First-principles data

r2SCAN meta-GGA predicts that AuBi$_{2}$ (space group No. 205) has a phonon-limited resistivity at 300 K along the best direction in r2SCAN of 29.74 μΩ cm, a ratio of the highest to the lowest resistivity by direction in r2SCAN of 1.00, a phonon-limited resistivity at 77 K by Ziman's formula in r2SCAN of 6.98 μΩ cm, a rise of the phonon-limited resistivity with temperature at 300 K in r2SCAN of 0.338 % per K, a Drude lifetime of the electrons at 300 K in r2SCAN of 7.0 fs and a plasma energy in r2SCAN of 4.85 eV.

r2SCAN meta-GGA gives AlN$_{2}$Zr$_{4}$ (space group No. 63) a phonon-limited resistivity at 300 K along the best direction in r2SCAN of 21.98 μΩ cm.

r2SCAN meta-GGA predicts that C$_{4}$GaV$_{8}$ (space group No. 12) has a phonon-limited resistivity at 300 K along the best direction in r2SCAN of 67.43 μΩ cm.

r2SCAN meta-GGA gives ScZr6N8 (space group Fm-3m) a phonon-limited resistivity at 300 K along the best direction in r2SCAN of 18.22 μΩ cm.

r2SCAN meta-GGA gives Ta3B4 (space group Immm) a phonon-limited resistivity at 300 K along the best direction in r2SCAN of 7.84 μΩ cm, a ratio of the highest to the lowest resistivity by direction in r2SCAN of 1.45, a phonon-limited resistivity at 77 K by Ziman's formula in r2SCAN of 1.01 μΩ cm, a rise of the phonon-limited resistivity with temperature at 300 K in r2SCAN of 0.442 % per K, a Drude lifetime of the electrons at 300 K in r2SCAN of 13.6 fs and a plasma energy in r2SCAN of 6.11 eV.

r2SCAN meta-GGA predicts that ErGePt (space group No. 62) has a phonon-limited resistivity at 300 K along the best direction in r2SCAN of 22.82 μΩ cm, a ratio of the highest to the lowest resistivity by direction in r2SCAN of 1.99, a phonon-limited resistivity at 77 K by Ziman's formula in r2SCAN of 6.56 μΩ cm, a rise of the phonon-limited resistivity with temperature at 300 K in r2SCAN of 0.347 % per K, a Drude lifetime of the electrons at 300 K in r2SCAN of 8.5 fs and a plasma energy in r2SCAN of 4.19 eV.

r2SCAN meta-GGA gives Hf$_{2}$N$_{3}$Sc (space group No. 12) a phonon-limited resistivity at 300 K along the best direction in r2SCAN of 13.37 μΩ cm, a ratio of the highest to the lowest resistivity by direction in r2SCAN of 1.10, a phonon-limited resistivity at 77 K by Ziman's formula in r2SCAN of 1.32 μΩ cm, a rise of the phonon-limited resistivity with temperature at 300 K in r2SCAN of 0.446 % per K, a Drude lifetime of the electrons at 300 K in r2SCAN of 7.2 fs and a plasma energy in r2SCAN of 6.97 eV.

r2SCAN meta-GGA predicts that C$_{2}$O$_{3}$Sc$_{6}$ (space group No. 12) has a phonon-limited resistivity at 300 K along the best direction in r2SCAN of 20.18 μΩ cm, a ratio of the highest to the lowest resistivity by direction in r2SCAN of 1.50, a phonon-limited resistivity at 77 K by Ziman's formula of 0.98 μΩ cm, a rise of the phonon-limited resistivity with temperature at 300 K in r2SCAN of 0.478 % per K, a Drude lifetime of the electrons at 300 K in r2SCAN of 18.0 fs and a plasma energy in r2SCAN of 3.42 eV.

r2SCAN meta-GGA predicts that BaAg2Zn3 (space group P6/mmm) has a phonon-limited resistivity at 300 K along the best direction in r2SCAN of 20.15 μΩ cm, a ratio of the highest to the lowest resistivity by direction in r2SCAN of 2.53, a phonon-limited resistivity at 77 K by Ziman's formula in r2SCAN of 7.65 μΩ cm, a rise of the phonon-limited resistivity with temperature at 300 K in r2SCAN of 0.340 % per K, a Drude lifetime of the electrons at 300 K of 4.7 fs and a plasma energy in r2SCAN of 5.55 eV.

r2SCAN meta-GGA gives Sc$_{5}$Si$_{3}$ (space group No. 193) a phonon-limited resistivity at 300 K along the best direction in r2SCAN of 88.80 μΩ cm, a ratio of the highest to the lowest resistivity by direction in r2SCAN of 1.24, a phonon-limited resistivity at 77 K by Ziman's formula in r2SCAN of 12.67 μΩ cm, a rise of the phonon-limited resistivity with temperature at 300 K in r2SCAN of 0.380 % per K, a Drude lifetime of the electrons at 300 K in r2SCAN of 15.2 fs and a plasma energy in r2SCAN of 1.84 eV.

r2SCAN meta-GGA predicts that AlNTi$_{2}$ (space group No. 194) has a phonon-limited resistivity at 300 K along the best direction in r2SCAN of 15.91 μΩ cm, a ratio of the highest to the lowest resistivity by direction in r2SCAN of 1.51, a phonon-limited resistivity at 77 K by Ziman's formula in r2SCAN of 0.95 μΩ cm, a rise of the phonon-limited resistivity with temperature at 300 K in r2SCAN of 0.456 % per K, a Drude lifetime of the electrons at 300 K in r2SCAN of 17.6 fs and a plasma energy in r2SCAN of 3.94 eV.

r2SCAN meta-GGA gives Tm3Ru (space group Pnma) a phonon-limited resistivity at 300 K along the best direction in r2SCAN of 87.59 μΩ cm.

r2SCAN meta-GGA gives NTaTi (space group No. 129) a phonon-limited resistivity at 300 K along the best direction in r2SCAN of 26.97 μΩ cm, a ratio of the highest to the lowest resistivity by direction in r2SCAN of 2.21, a phonon-limited resistivity at 77 K by Ziman's formula in r2SCAN of 4.14 μΩ cm, a rise of the phonon-limited resistivity with temperature at 300 K in r2SCAN of 0.414 % per K, a Drude lifetime of the electrons at 300 K in r2SCAN of 10.8 fs and a plasma energy in r2SCAN of 3.70 eV.

r2SCAN meta-GGA predicts that Al$_{3}$CuSc$_{2}$ (space group No. 166) has a phonon-limited resistivity at 300 K along the best direction in r2SCAN of 13.38 μΩ cm, a ratio of the highest to the lowest resistivity by direction in r2SCAN of 1.29, a phonon-limited resistivity at 77 K by Ziman's formula in r2SCAN of 1.75 μΩ cm, a rise of the phonon-limited resistivity with temperature at 300 K in r2SCAN of 0.385 % per K, a Drude lifetime of the electrons at 300 K in r2SCAN of 13.5 fs and a plasma energy in r2SCAN of 4.81 eV.

r2SCAN meta-GGA gives BC$_{2}$V$_{4}$ (space group No. 63) a phonon-limited resistivity at 300 K along the best direction in r2SCAN of 49.33 μΩ cm.

r2SCAN meta-GGA predicts that Ga$_{3}$NiZr$_{2}$ (space group No. 8) has a phonon-limited resistivity at 300 K along the best direction in r2SCAN of 30.22 μΩ cm, a ratio of the highest to the lowest resistivity by direction in r2SCAN of 1.74, a phonon-limited resistivity at 77 K by Ziman's formula in r2SCAN of 6.79 μΩ cm, a rise of the phonon-limited resistivity with temperature at 300 K in r2SCAN of 0.358 % per K, a Drude lifetime of the electrons at 300 K in r2SCAN of 10.9 fs and a plasma energy in r2SCAN of 3.29 eV.

r2SCAN meta-GGA predicts that rocksalt lanthanum monoselenide (space group No. 225) has a phonon-limited resistivity at 300 K along the best direction in r2SCAN of 22.10 μΩ cm, a ratio of the highest to the lowest resistivity by direction in r2SCAN of 1.00, a phonon-limited resistivity at 77 K by Ziman's formula in r2SCAN of 4.44 μΩ cm, a rise of the phonon-limited resistivity with temperature at 300 K in r2SCAN of 0.346 % per K, a Drude lifetime of the electrons at 300 K in r2SCAN of 7.4 fs and a plasma energy in r2SCAN of 5.46 eV.

r2SCAN meta-GGA predicts that Sc8InS4 (space group I4/m) has a phonon-limited resistivity at 300 K along the best direction in r2SCAN of 30.56 μΩ cm, a ratio of the highest to the lowest resistivity by direction in r2SCAN of 2.85, a phonon-limited resistivity at 77 K by Ziman's formula in r2SCAN of 7.96 μΩ cm, a rise of the phonon-limited resistivity with temperature at 300 K in r2SCAN of 0.371 % per K, a Drude lifetime of the electrons at 300 K in r2SCAN of 22.8 fs and a plasma energy in r2SCAN of 2.00 eV.

r2SCAN meta-GGA gives Ga$_{2}$LaMg$_{3}$ (space group No. 12) a phonon-limited resistivity at 300 K along the best direction in r2SCAN of 34.62 μΩ cm.

r2SCAN meta-GGA predicts that Ge$_{3}$Te$_{4}$ (space group No. 166) has a phonon-limited resistivity at 300 K along the best direction in r2SCAN of 55.97 μΩ cm, a ratio of the highest to the lowest resistivity by direction in r2SCAN of 2.55, a phonon-limited resistivity at 77 K by Ziman's formula in r2SCAN of 15.33 μΩ cm, a rise of the phonon-limited resistivity with temperature at 300 K in r2SCAN of 0.342 % per K, a Drude lifetime of the electrons at 300 K in r2SCAN of 4.3 fs and a plasma energy in r2SCAN of 4.05 eV.

r2SCAN meta-GGA gives Hf$_{4}$N$_{8}$Zr$_{3}$ (space group No. 12) a phonon-limited resistivity at 300 K along the best direction in r2SCAN of 18.71 μΩ cm.

r2SCAN meta-GGA gives InPd$_{5}$Te (space group No. 123) a phonon-limited resistivity at 300 K along the best direction in r2SCAN of 22.13 μΩ cm, a ratio of the highest to the lowest resistivity by direction in r2SCAN of 1.33, a phonon-limited resistivity at 77 K by Ziman's formula in r2SCAN of 5.25 μΩ cm, a rise of the phonon-limited resistivity with temperature at 300 K in r2SCAN of 0.347 % per K, a Drude lifetime of the electrons at 300 K of 14.74 fs and a plasma energy in r2SCAN of 3.54 eV.

r2SCAN meta-GGA predicts that O$_{2}$Zr$_{5}$ (space group No. 12) has a phonon-limited resistivity at 300 K along the best direction in r2SCAN of 45.20 μΩ cm, a ratio of the highest to the lowest resistivity by direction in r2SCAN of 2.19, a phonon-limited resistivity at 77 K by Ziman's formula in r2SCAN of 8.24 μΩ cm, a rise of the phonon-limited resistivity with temperature at 300 K in r2SCAN of 0.383 % per K, a Drude lifetime of the electrons at 300 K in r2SCAN of 12.3 fs and a plasma energy in r2SCAN of 2.48 eV.

r2SCAN meta-GGA gives As$_{2}$BaCu$_{2}$ (space group No. 139) a phonon-limited resistivity at 300 K along the best direction in r2SCAN of 40.92 μΩ cm.